Calculations on rhombohedral CaMnSi₂O₆ [R3̄] (-1% [112̄0] uniaxial strain) with LDA yield a net magnetic moment μ of 0.50 Bohr magnetons per atom.

Calculations on tetragonal SrCoCu₂O₄ [P4/mmm] with HSE06 (remark: doubtful: the cells may be in different spin or electronic states, so their differences needn't come from the stated change) yield a net magnetic moment μ of 0.27 Bohr magnetons per atom.